First-principles data

Hf₂ZrC₂N(001) (P4/nmm), slab: large by r2SCAN => O adsorption energy (r2SCAN) -0.29 eV
MgCd₂Se₂S (Cmc2₁) by r2SCAN => electronic part of the relative permittivity at the r²SCAN level 5.25
TcTe₇S₄O₂₈ (P1) by HSE06 => calculated electronic band gap 3.48 eV
La₂PrInSbAs₂(001) (P4/nmm), slab: large by the study of adsorption in BEEF-vdW (on RPBE's structures) => standard deviation of the hydrogen adsorption energy over the BEEF-vdW ensemble 0.09 eV, σ(E_ads) of CO from the BEEF-vdW ensemble 0.16 eV, Bayesian error estimate (BEEF-vdW) for the difference in hydrogen and CO adsorption energies 0.14 eV
CuAlSi₂P₄ (I-4) by HSE06+D3 => magnetic moment 0.00 μ_B/atom
HgGa₂O₄ (Fd-3m) by HSE06 => calculated minimum direct band gap 2.18 eV, calculated band gap with SOC 2.10 eV
ZnB2O4 (Pc) by r2SCAN+rVV10 => K0 190 GPa
HfFe₂Co₃ (P-3m1) by r2SCAN => K0 176 GPa